DFT-HSE06 gives a Si dangling bond (backed by three Si) with B in place of the Si near the interface of SiO2 on Si0.75Ge0.25(001) strained to Si (0.8 Å into the Si0.75Ge0.25 from interface 2) (remark: one site in one model; this method missed its lab check) a transition level above valence band of Si0.75Ge0.25 (0/-1) of 0.60 eV.